a-SiO2 surface, OH coverage 4.1 nm⁻², reaction O-H* + O-Ru(C5H5)* → (O)2Ru* + CpH (later ligand exchange; following O-H* + RuCp2 → O-Ru(C5H5)* + CpH; the grafted Ru is bonded to one O and one OH of the surface), periodic surface cell, 1.45 nm²; HSE06-D3(BJ)//r²SCAN+rVV10 (remark: r2SCAN+rVV10 missed its lab check on barriers; a spin crossing wasn't calculated; may be largely strain; one patch of a glass that a learned potential made); forward reaction barrier, E_a,fwd 1.27 eV; reverse reaction barrier relative to the adsorbed product state 0.30 eV; effective energy barrier including the desorption step (largest climb from any state to any later state) 3.63 eV
(111) face of silicon capped with hydrogen atoms, reaction GeH4(g) + H* → GeH3* + H2(g) (exchange with a surface group; the molecule's Ge atom gives one of its own H atoms to the leaving group, and takes the surface's) at a surface Si atom, periodic surface cell, 1.15 nm²; r²SCAN+rVV10 (remark: not checked against measurements; the saddle covers only part of the step); activation barrier relative to the adsorbed state 2.08 eV; E_TS − E(separated reactants) 1.95 eV; reverse reaction barrier relative to the adsorbed product state 2.30 eV; effective energy barrier including the desorption step (largest climb from any state to any later state) 2.08 eV
amorphous HfO2 with 6.7×10¹⁴ OH/cm², reaction O-H* + Ru(EtCp)(NC4H4) → O-Ru(EtCp)* + pyrrole (Ru(EtCp)(NC4H4) = (ethylcyclopentadienyl)(pyrrolyl)ruthenium), simulation cell cross-section 1.19 nm²; r²SCAN+rVV10 (remark: this method missed its lab check on barriers; one patch of a glass that a learned potential made); activation energy from the adsorbed state 1.72 eV; energy of the transition state with respect to the separated reactants -0.17 eV